First-principles data

(1̄11)-oriented monoclinic ZrO₂ after surface hydroxylation (4.5 × 10¹⁴ OH/cm² in bridging sites), Zr atom (in C7H12NZr; bonded to H, N and 5 C, and to 2 O of the surface) of the adsorbed product of the step O-Zr(C5H5)(NMe2)2* → O-ZrH(C5H5)(NMe2)* + MeN=CH2 (earlier: ZrCp(NMe2)3 binds at O-H and loses NMe2 as HNMe2), surface concentration Γ = 0.75 nm⁻²
functional: HSE06 ΔSCF on r2SCAN+rVV10 geometries
remark: its lab check passed, but had no case like this; its calibration, in a metal, may not carry over; the product may have lower forms; less sure for a transition metal in a compound
Zr 3d5/2 core-level binding energy (CLBE, from the surface's pre-adsorption vacuum level, aligned to one measured peak): 185.35 eV

pristine TiN (100) facet, Zr atom (in C9H24N3Zr; bonded to 3 N, and to N of the surface) of the adsorbed product of the step Zr(NEtMe)4 → Zr(NEtMe)3* + NEtMe*, surface concentration Γ = 0.86 nm⁻²
functional: RPBE ΔSCF on r2SCAN+rVV10 geometries
remark: its lab check passed, but had no case like this; its calibration, in a metal, may not carry over; the product may have lower forms; less sure for a transition metal in a compound
Zr 3d5/2 binding energy (referenced to the Fermi level, calibrated to one measured line): 180.04 eV

beta-Si₃N₄ (0001) (clean surface), Zr atom (bonded to 4 N, and to 3 N of the surface) of intact adsorbed Zr(NMe2)4, surface concentration Γ = 0.67 nm⁻²
functional: HSE06 ΔSCF on r2SCAN+rVV10 geometries
remark: its lab check passed, but had no case like this; the surface is metastable, as it has a lower form; partly dissociated, with a bond stretched by over 18%; its calibration, in a metal, may not carry over; less sure for a transition metal in a compound
Zr 3d5/2 core-level binding energy (CLBE, from the surface's pre-adsorption vacuum level, aligned to one measured peak): 187.13 eV

amorphous SiO₂ with 4.1 F atoms/nm², Zr atom (bonded to 4 Cl, and to F of the surface) of intact adsorbed ZrCl4, surface concentration Γ = 0.69 nm⁻²
functional: r2SCAN ΔSCF on r2SCAN+rVV10 geometries
remark: its lab check passed, but had no case like this; one small patch, and a learned potential made the glass; the surface is metastable, as it has a lower form; its calibration, in a metal, may not carry over; less sure for a transition metal in a compound
Zr 3d5/2 core-level binding energy (CLBE, from the surface's pre-adsorption vacuum level, aligned to one measured peak): 188.70 eV